Calculated properties

Crystal; Space group; System; Theory; Remark; Result; measured
sodium tantalate; Fd-3m, no. 227; -; GGA-PBEsol; -; hole mass (harmonic mean over directions) 1.254 m_e; -
CBr4N2S3; Pna21, no. 33; under 1 GPa pressure; LDA; doubtful; hole mass (harmonic mean over directions) 2.552 m_e; -
tetragonal CHN; -; under 1 GPa pressure; MS-PBEl; doubtful; hole mass (harmonic mean over directions) 2.647 m_e; -
C2N4O4S3; C2/c, no. 15; -3% biaxial strain in (001), no Poisson relaxation; rVV10; -; "hole mass (harmonic mean over directions) 3.191 m_e; energy relative to the unstrained cell 3.627 meV/atom; mean in-plane stress, positive in tension -1.480 GPa"; -
C13H12Cl2N2OZn; P-1; -; PBEsol+D3(BJ); doubtful; hole mass (harmonic mean over directions) 7.321 m_e; -
C2H10N2O5; P21212; -; LAK; doubtful; hole mass (harmonic mean over directions) 4.427 m_e; -
magnesium metagermanate; Pbca, no. 61; -1.5% isotropic strain within the (001) plane; GGA-PBEsol; doubtful; hole mass (harmonic mean over directions) 6.242 m_e; -
PbSnS2; Amm2; on the lattice of PbSnSe2; rVV10; doubtful; hole mass (harmonic mean over directions) 0.372 m_e; -
CsNaMg2P2; P4mm; -; GGA-PBEsol; -; "hole mass (harmonic mean over directions) 0.678 m_e; shear modulus (Hill average) 13.57 GPa; Young's modulus (Hill average) 34.21 GPa; elastic constant C11 71.55 GPa; elastic constant C12 3.97 GPa"; -
C2H16Ga9N; P21, no. 4; -; LDA; doubtful; hole mass (harmonic mean over directions) 1.248 m_e; -
C6H12N2PdS4; P-1; at 3 GPa; EV93; -; hole mass (harmonic mean over directions) 2.521 m_e; -
chalcopyrite CuAlS2; I-42d; +1% biaxial strain in the (001) plane, other dimensions held; r²SCAN; -; "hole mass (harmonic mean over directions) 0.901 m_e; energy relative to the unstrained cell 1.920 meV/atom; mean in-plane stress, positive in tension 1.808 GPa"; unstrained CuAlS2 (I-42d): hole mass = 1.1 m_e (single crystal, heavy holes, topmost valence band V1, from exciton translation mass 1.0-1.3, exciton reflectivity analysis)